gas-phase silylation Co(Me-amd)2 + SiH4 → Co(Me-amd)(SiH3) + HMe-amd, HMe-amd: N,N'-dimethylacetamidine, Me-amd: N,N'-dimethylacetamidinate by ωB97M-V//ωB97X-D3(BJ) → Eckart tunneling factor at the highest transition state (100 °C) 1, Eckart tunneling factor at the highest transition state (200 °C) 1, Eckart tunneling factor at the highest transition state (300 °C) 1, Eckart tunneling factor at the highest transition state (400 °C) 1
cluster of 4 Mn atoms on freestanding single-layer MoS2 with one S vacancy per 16 top-layer S sites, not reacted with the substrate by HSE06+D3(BJ)//r2SCAN+rVV10 (remark: the same calculation in r2SCAN+rVV10 missed its lab check; its magnetic state differs between methods; the flat form isn't level) → energy of the heaped or upright form less the flat-lying form 1.14 eV
elementary step CH2C(CH2)N* → CH2C(CH)N* + H* on the Al/Cu-terminated η2-CuAl(001) surface, with cell axes ordered b < c < a by r2SCAN+rVV10//rev-vdW-DF2 (remark: not checked against measurements; the surface itself rearranges) → reaction energy (each species adsorbed separately) 1.41 eV
intermediate of the gas-phase reaction Hf(CH3O)(MeCp)2(CH3) + HOSiH2OSiH2OH → Hf(OSiH2OSiH2OH)(CH3O)(MeCp)(CH3) + MeCpH, singlet, whose only reacting bonds are the old H-O and the new H-C; path: direct proton transfer from the second OH; second reactant: a molecular model of a pair of neighbouring silanols; surface modeled: silica; MeCpH: 1-methylcyclopentadiene by ωB97M-V//ωB97X-D3(BJ) (remark: not checked against measurements) → enthalpy at 298 K relative to the separated reactants -65.2 kJ/mol
rutile SnO2 (P42/mnm), Se on O's site by hybrid DFT (HSE06) (remark: an unsure finite-size correction; the host's gap may be too narrow) → transition level below conduction band (+6/+4) 2.04 eV
initially bare GaAs(110), after adsorbing 1.5 F per nm², reaction 1/2 F2(g) → F(surface), 1.35 nm² cell by RPBE//r2SCAN+rVV10 (remark: r2SCAN+rVV10 missed its lab check on metals; a rebuilt layer, which a real surface needn't reach) → mean reaction energy (from zero up to this coverage) -2.85 eV
a free-standing (110) film of 6 cation layers cut from tetragonal (P42/nmc) Hf0.5Zr0.5O2, indexed on a 3.6 × 3.6 × 5.2 Å cell, Hf and Zr in alternate planes, with 2 × (O replaced by NH) on each face per 26 Å² cell by r2SCAN+rVV10 (remark: not checked against measurements; it may have no barrier to the lower form; only metastable) → energy above the lowest structure found for this film 108 meV per cation
amorphous In-Ga oxide (In:Ga = 2:1), Ga atom (bonded to 5 O; 2.93 Å from the defect) at interstitial H (charge +1; as a hydroxyl; nearest metals In at 2.4 Å, In at 2.4 Å, In at 2.7 Å, Ga at 2.7 Å and Ga at 2.9 Å) by HSE06 on r2SCAN geometries (remark: such values missed their lab check; a learned potential made the glass) → quadrupole coupling C_Q of ⁷¹Ga -11.2 MHz
monoclinic ZrO2 (P21/c), vanadium (V, which isn't a vacancy) on Zr's site, charge +2, spin 1/2, about C1 symmetry, nucleus: O with 3 Zr at 2.05 to 2.16 Å, 2.61 Å from the atom with the most spin by hybrid DFT (HSE06) (remark: a lower, rearranged state exists) → net p spin on the atom (in its PAW sphere) 0.071 electrons
4H-SiC, S on the C site next to vanadium on the Si site, 4H polytype, charge +1, spin 1, on the quasi-cubic site of C and the quasi-cubic site of Si, about C3v symmetry, nucleus: V with 4 C at 1.98 to 2.48 Å and 1 S at 2.31 Å, part of the defect and with the most spin by r2SCAN on HSE06 geometries → net spin on the atom (in its Voronoi cell) 1.706 electrons
amorphous ternary oxide containing indium and zinc in a mole ratio of 5 to 1, In atom (bonded to 5 O at 2.04 to 2.23 Å), undefected host, quenched structure no. 4 by DFT (r2SCAN) (remark: such values missed their lab check, which had only other elements; a learned potential made the glass; the sign means little, as η is near 1) → quadrupole coupling C_Q of ¹¹⁵In -327 MHz, field-gradient asymmetry η 0.96
initially bare tetragonal SrTiO3(001), SrO-ended, after replacing 9.9 O per nm² by 2 F each, reaction O(surface) + 2 HF(g) → 2 F(surface) + H2O(g), 1.21 nm² cell by RPBE//r2SCAN+rVV10 (remark: not checked against measurements; a rebuilt layer, which a real surface needn't reach) → mean reaction energy (from zero up to this coverage) -2.30 eV, mean reaction energy (from 7.4 per nm² up to this coverage) -2.32 eV
MgO (Fm-3m), Li on Mg's site next to Li on Mg's site, charge -1, spin 1/2, about C2v symmetry, nucleus: Mg with 6 O at 2.07 to 2.13 Å, 2.13 Å from the atom with the most spin, mean of 2 alike by hybrid DFT (HSE06) (remark: HSE06, which gave the structure, may spread the hole too far) → quadrupole coupling eQVzz/h of ²⁵Mg 3.30 MHz, field-gradient asymmetry η 0.11, net spin on the atom (in its Voronoi cell) -0.005 electrons, net s spin on the atom (in its PAW sphere) -0.001 electrons, net p spin on the atom (in its PAW sphere) -0.001 electrons, net d spin on the atom (in its PAW sphere) -0.001 electrons
In2O3 in the amorphous state, O atom (bonded to 4 In at 2.15 to 2.34 Å), undefected host, quenched structure no. 6 by HSE06 on r2SCAN geometries (remark: such values missed their lab check; a learned potential made the glass) → quadrupole coupling C_Q of ¹⁷O 3.72 MHz
cubic rocksalt (B1) AlN with beryllium and tin substituting 4.17% and 4.17% of the cations, respectively, σ = 0, single SQS configuration, Al44Be2Sn2N48 by r2SCAN+rVV10 → effective coordination number of Al 5.9, mean bond length of Al 2.022 Å, effective coordination number of Sn 6.0, mean bond length of Sn 2.104 Å, effective coordination number of Be 3.1, mean bond length of Be 1.770 Å
reaction NH* + O* → OH* + N* on Si/Ti-terminated C54-TiSi2(131) (axes a < b < c) by harmonic transition-state theory on optB88-vdW//rev-vdW-DF2 (remark: the same calculation in rev-vdW-DF2 missed its lab check on barriers) → log10 of the forward rate constant in s⁻¹ (200 °C, per site at unit coverages) -7.0, log10 of the forward rate constant in s⁻¹ (300 °C, per site at unit coverages) -3.5, log10 of the forward rate constant in s⁻¹ (400 °C, per site at unit coverages) -1.0, log10 of the backward rate constant in s⁻¹ (300 °C, per site at unit coverages) 2.3